Cs2F4I2Zr (space group P4/mmm, No. 123)
functional: PET-MAD-S 1.6 (machine-learned potential)
second-order elastic constant C11: 54.45 GPa
second-order elastic constant C12: 26.80 GPa
second-order elastic constant C13: 8.82 GPa
second-order elastic constant C33: 25.58 GPa
second-order elastic constant C44: 11.21 GPa

tungsten carbide (WC) (space group P63mc, No. 186), lattice fixed to that of WN
functional: WC
calculated energy gap: 0.00 eV
measured: unstrained WC (P-6m2): band gap 0 eV (a metal, no gap)